Computed values

- ordered PtSe0.75S0.25 (I-42m): DFT-r2SCAN Voigt–Reuss–Hill shear modulus 27.04 GPa, Young's modulus E in the Hill approximation 75.63 GPa, maximum zone-centre phonon frequency ω_max of the modelled cell 378.3 cm-1, Poisson's ratio (Hill) 0.398
- W3Ta (Ama2): SevenNet-l3i5 (machine-learned potential) Voigt–Reuss–Hill shear modulus 76.97 GPa, Young's modulus E in the Hill approximation 211.7 GPa, Poisson's ratio (Hill) 0.375, speed of sound (longitudinal, polycrystalline) 4.604 km s⁻¹, polycrystalline shear wave velocity 2.056 km s⁻¹, Debye temperature from elastic constants 270.2 K
- Sc6O (P-31m): SevenNet-l3i5 (machine-learned potential) Voigt–Reuss–Hill shear modulus 41.48 GPa, Young's modulus E in the Hill approximation 113.0 GPa, elastic stiffness c11 199.4 GPa, elastic stiffness c12 112.7 GPa, elastic stiffness c13 107.1 GPa, elastic stiffness c33 183.1 GPa
- ScAlGa (I4/mmm): PET-OMat-S (machine-learned potential) Voigt–Reuss–Hill shear modulus 40.12 GPa, Young's modulus E in the Hill approximation 103.5 GPa, elastic stiffness c11 127.2 GPa, elastic stiffness c12 75.39 GPa, elastic stiffness c13 37.91 GPa, elastic stiffness c33 181.7 GPa
- LaAgCdP2 (P3m1): PET-OMAD-S (machine-learned potential) Voigt–Reuss–Hill shear modulus 30.83 GPa, Young's modulus E in the Hill approximation 81.35 GPa, elastic stiffness c11 130.2 GPa, elastic stiffness c12 48.62 GPa, elastic stiffness c13 51.30 GPa, elastic stiffness c33 113.8 GPa
- ordered NbOI0.5Br1.5 (P1): HSE06+D3(BJ) Voigt–Reuss–Hill shear modulus 26.20 GPa, Young's modulus E in the Hill approximation 63.46 GPa, maximum zone-centre phonon frequency ω_max of the modelled cell 532.3 cm-1, NbOBr2–NbOI2 mixing energy (C2 endmembers as reference) 2.598 meV/atom, Poisson's ratio (Hill) 0.211
- InAlS3 (Cmc21): SevenNet-l3i5+D3(BJ) (machine-learned potential) Voigt–Reuss–Hill shear modulus 17.31 GPa, Young's modulus E in the Hill approximation 45.22 GPa, Poisson's ratio (Hill) 0.306
- K2SeI4 (I4/mmm): PET-MAD-S 1.6+D3(BJ) (machine-learned potential) Voigt–Reuss–Hill shear modulus 6.59 GPa, Young's modulus E in the Hill approximation 16.57 GPa, elastic stiffness c11 28.41 GPa, elastic stiffness c12 5.10 GPa, elastic stiffness c13 3.92 GPa, elastic stiffness c33 20.96 GPa
- Hg7Se6Te (R3m): MACE-MPA-0 (machine-learned potential) Voigt–Reuss–Hill shear modulus 13.69 GPa, Young's modulus E in the Hill approximation 36.81 GPa, elastic stiffness c11 63.40 GPa, elastic stiffness c12 30.27 GPa, elastic stiffness c13 25.22 GPa, elastic stiffness c33 66.20 GPa
- Au3Zn (Pm-3m): MACE-MPA-0 (machine-learned potential) Voigt–Reuss–Hill shear modulus 19.27 GPa, Young's modulus E in the Hill approximation 54.93 GPa, elastic stiffness c11 141.7 GPa, elastic stiffness c12 112.6 GPa, elastic stiffness c44 23.26 GPa, Poisson's ratio (Hill) 0.425
- ordered Mg0.25Zn0.75ZrBi (I4mm): PET-OMAD-S (machine-learned potential) Voigt–Reuss–Hill shear modulus 30.15 GPa, Young's modulus E in the Hill approximation 78.12 GPa, maximum zone-centre phonon frequency ω_max of the modelled cell 281.5 cm-1, MgZrBi–ZnZrBi mixing energy (P4/nmm endmembers as reference) 13.05 meV/atom, Poisson's ratio (Hill) 0.296, speed of sound (longitudinal, polycrystalline) 3.456 km s⁻¹
- HfZr2PtS8 (C2/m): SevenNet-0 (machine-learned potential) Voigt–Reuss–Hill shear modulus 16.50 GPa, Young's modulus E in the Hill approximation 42.75 GPa, Poisson's ratio (Hill) 0.295, speed of sound (longitudinal, polycrystalline) 3.376 km s⁻¹, polycrystalline shear wave velocity 1.820 km s⁻¹, Debye temperature from elastic constants 214.1 K
- K2YO6I (Fm-3m): MACE-MPA-0 (machine-learned potential) Voigt–Reuss–Hill shear modulus 67.18 GPa, Young's modulus E in the Hill approximation 167.5 GPa, elastic stiffness c11 226.8 GPa, elastic stiffness c12 51.69 GPa, elastic stiffness c44 56.22 GPa, Poisson's ratio (Hill) 0.246
- SrCaAgP (F-43m): PET-OMAD-S (machine-learned potential) Voigt–Reuss–Hill shear modulus 26.29 GPa, Young's modulus E in the Hill approximation 66.31 GPa, elastic stiffness c11 97.34 GPa, elastic stiffness c12 20.71 GPa, elastic stiffness c44 20.35 GPa, Poisson's ratio (Hill) 0.261
- LiFeF6 (P312): MACE-MPA-0 (machine-learned potential) Voigt–Reuss–Hill shear modulus 9.81 GPa, Young's modulus E in the Hill approximation 26.80 GPa, elastic stiffness c11 44.75 GPa, elastic stiffness c12 23.10 GPa, elastic stiffness c13 26.18 GPa, elastic stiffness c33 65.13 GPa
- In4GaAlN6 (P3m1): DFT-PBEsol Voigt–Reuss–Hill shear modulus 64.04 GPa, Young's modulus E in the Hill approximation 168.2 GPa, elastic stiffness c11 235.1 GPa, elastic stiffness c12 106.4 GPa, elastic stiffness c13 95.30 GPa
- SrMgCu2Ge2 (P-3m1): PET-OMAD-S (machine-learned potential) Voigt–Reuss–Hill shear modulus 42.96 GPa, Young's modulus E in the Hill approximation 106.0 GPa, elastic stiffness c11 153.6 GPa, elastic stiffness c12 45.32 GPa, elastic stiffness c13 28.28 GPa, elastic stiffness c33 102.4 GPa
- TaRu5Si4 (P4/mmm): DFT-PBEsol Voigt–Reuss–Hill shear modulus 95.63 GPa, Young's modulus E in the Hill approximation 257.3 GPa, elastic stiffness c11 496.4 GPa, elastic stiffness c12 154.0 GPa, elastic stiffness c13 190.3 GPa, elastic stiffness c33 430.4 GPa
- Cs2SrSnCl6 (Fm-3m): PET-MAD-S 1.6 (machine-learned potential) Voigt–Reuss–Hill shear modulus 9.60 GPa, Young's modulus E in the Hill approximation 25.32 GPa, elastic stiffness c11 49.90 GPa, elastic stiffness c12 9.99 GPa, elastic stiffness c44 5.60 GPa, Poisson's ratio (Hill) 0.319
- RbFeF6 (R-3m): B3LYP Voigt–Reuss–Hill shear modulus 5.89 GPa, Young's modulus E in the Hill approximation 15.42 GPa, elastic stiffness c11 23.04 GPa, elastic stiffness c12 10.38 GPa, elastic stiffness c13 6.84 GPa, elastic stiffness c33 26.32 GPa
- ordered Hg0.4Cd0.6S0.4Te0.6 (R3m): Stillinger-Weber (force field) Voigt–Reuss–Hill shear modulus 21.10 GPa, Young's modulus E in the Hill approximation 55.35 GPa, elastic stiffness c11 77.84 GPa, elastic stiffness c12 34.62 GPa, elastic stiffness c13 32.63 GPa, elastic stiffness c33 84.88 GPa
- ordered Cd0.75Zn0.25S0.5Te0.5 (Pmm2): Stillinger-Weber (force field) Voigt–Reuss–Hill shear modulus 26.57 GPa, Young's modulus E in the Hill approximation 68.61 GPa, Poisson's ratio (Hill) 0.291, speed of sound (longitudinal, polycrystalline) 4.085 km s⁻¹, polycrystalline shear wave velocity 2.217 km s⁻¹, Debye temperature from elastic constants 243.3 K
- BaRaPd2O6 (P3m1): PET-MAD-S 1.6 (machine-learned potential) Voigt–Reuss–Hill shear modulus 29.71 GPa, Young's modulus E in the Hill approximation 78.49 GPa, elastic stiffness c11 127.3 GPa, elastic stiffness c12 46.27 GPa, elastic stiffness c13 24.48 GPa, elastic stiffness c33 223.5 GPa
- VNb5N6 (P-62m): PET-OMat-S (machine-learned potential) Voigt–Reuss–Hill shear modulus 169.1 GPa, Young's modulus E in the Hill approximation 431.7 GPa, elastic stiffness c11 535.9 GPa, elastic stiffness c12 226.1 GPa, elastic stiffness c13 192.6 GPa, elastic stiffness c33 605.8 GPa